{"compound": "Sr2CaF6", "space_group": "P-3m1", "system": "neutral Cu interstitial, 36-atom cell", "method": "DFT (LDA)", "net spin magnetic moment per cell [Bohr magnetons]": 1, "maximum spin magnetic moment on a single atom [Bohr magnetons]": 0.285}
{"compound": "trigonal InGa₂N₃", "space_group": "P-3m1", "system": "neutral F interstitial, 24-atom cell", "method": "DFT-PBEsol", "largest atomic shift in the host crystal [Å]": 0.753}
{"compound": "monoclinic HgCd₂Mg₂SSe₄", "space_group": "Pm", "method": "DFT-PBEsol", "directionally averaged hole effective mass (harmonic mean) [m_e]": 0.203, "ΔE_mix vs. R3m Cd₄HgSSe₄ and R3m Mg₄HgSSe₄ [meV per atom]": 0.551}
{"compound": "monoclinic Ga₂InAs₃", "space_group": "Cm", "method": "DFT (LDA)", "a-axis length [Å]": 7.048, "unit-cell edge length b [Å]": 12.19, "c lattice constant [Å]": 4.060}
{"compound": "rhombohedral Mg₂AsI", "space_group": "R3m", "system": "(11-20) facet, 4.5 Å film", "method": "HSE06@PBE", "ionization energy [eV]": 5.71}
{"compound": "rhombohedral CuAl", "space_group": "R-3m", "system": "(11-20) facet, 5.5 Å film", "method": "DFT (LDA)", "remark": "doubtful: it includes the strain energy of another functional's geometry", "γ_surf [J m⁻²]": 1.42}
{"compound": "hexagonal VSi₂", "method": "DFT (LDA)", "density of states within about 0.2 eV of the Fermi energy [states/eV per atom]": 0.587}
{"compound": "trigonal Hg₃Cd₃S₅Se", "space_group": "P3m1", "method": "DFT (LDA)", "computed ε(lowest unoccupied) − ε(highest occupied) [eV]": 0.057}